Simulation summary

formula & space group & case & theory & remark & result \\
\hline
Ba$_2$ZnSbP & P2$_1$/m & - & HSE06 + SOC & - & 600 K intrinsic carrier concentration 8.3e+15 per cm³; 900 K intrinsic carrier concentration 3.4e+17 per cm³ \\
calcium oxalate & Pmna & - & r2SCAN & - & relative change in cell parameter a (%) for a relative volume change of 1% 0.41; Δb/b (%) per 1% ΔV/V 0.35; % change in c per 1% change in cell volume 0.24 \\
BaSr3Sn2 & Pmc21 & - & r2SCAN & - & constant-volume specific heat (Cv, 298 K) 0.231 J/(g K) \\
K$_2$VO$_2$(PO$_4$) & P2$_1$/c & - & r2SCAN & - & clamped-ion dielectric permittivity ε(∞) 2.52; phonon contribution to the static permittivity 4.51; real part of the refractive index 1.59; Δn 0.054; electronic zero-frequency reflectivity R(0) 0.052; α$_{el}$ 13.0 Å³ per formula unit \\
CuSbS$_3$ & R$\bar{3}$ & - & r2SCAN + SOC & The undoped crystal's own electrons and holes change the coefficient by 10 μV/K or more up to 10¹⁸ per cm³ at 300 K, up to 10¹⁹ at 600 K and up to 10²⁰ at 900 K, and the second set's often at heavier doping and lower temperature too. Those values, of which some even have their sign reversed, hang on the gap, and on giving electrons and holes the same relaxation time. r2SCAN usually makes a gap too narrow. HSE06 gives these bands a gap of 0.86 eV & thermoelectric power of the undoped crystal at 300 K with density-of-states scattering -436 uV/K; thermoelectric power of the undoped crystal at 600 K with density-of-states scattering -206 uV/K; thermoelectric power of the undoped crystal at 900 K with density-of-states scattering -138 uV/K \\
In$_2$GeTe & I$\bar{4}$2d & - & HSE06 + SOC & - & 300 K conductivity-to-relaxation-time ratio (undoped) 0.00064 ×10¹⁸ per Ω m s; 600 K conductivity-to-relaxation-time ratio (undoped) 0.067 ×10¹⁸ per Ω m s; 900 K conductivity-to-relaxation-time ratio (undoped) 0.38 ×10¹⁸ per Ω m s \\
Al4GeS7 & Pmn21 & - & r2SCAN & - & elastic stiffness C11 52.8 GPa; elastic stiffness C12 19.0 GPa; elastic stiffness C13 7.4 GPa; elastic stiffness C22 56.4 GPa; elastic stiffness C23 8.1 GPa; elastic stiffness C33 55.6 GPa \\
CuZn$_2$(PO$_4$)$_2$ & P$\bar{1}$ & - & r2SCAN & - & Cu RMS displacement per axis at 298 K 0.082 Å; Zn RMS displacement per axis at 298 K 0.086 Å; P RMS displacement per axis at 298 K 0.070 Å; O RMS displacement per axis at 298 K 0.089 Å \\
Cd4ZnTe5 & R3m & - & r2SCAN + SOC & The undoped crystal's own electrons and holes change the coefficient by 10 μV/K or more up to 10¹⁸ per cm³ at 900 K, and the second set's often at heavier doping and lower temperature too. Those values hang on the gap, and on giving electrons and holes the same relaxation time. r2SCAN usually makes a gap too narrow. HSE06 gives these bands a gap of 1.28 eV & 600 K intrinsic carrier concentration 1.2e+15 per cm³; 900 K intrinsic carrier concentration 5.3e+16 per cm³ \\
kyanite-type Al$_2$GeO$_5$ & - & - & r2SCAN & - & root mean square displacement (RMSD) of O along the crystallographic a axis at 298 K 0.064 Å; O rms displacement from equilibrium along b, ⟨u_b²⟩^(1/2), at 298 K 0.065 Å; r.m.s. amplitude of thermal vibration of O along the c-axis at T = 298 K 0.062 Å \\
LaMoO$_4$Br & Pc & - & r2SCAN & - & highest thickness-shear piezoelectric coupling K² 8.4 %; maximum e$_{31}$,f 0.75 C/m2; energy-harvesting figure of merit FOM_max 4.5 GPa \\
Li4SrP2 & R-3m & at 600 K & r2SCAN & - & phonon thermal conductivity along the a axis 2.2 W/(m·K); b-direction phonon thermal conductivity k$_{ph}$ 2.2 W/(m·K); c-axis lattice thermal conductivity 1.4 W/(m·K) \\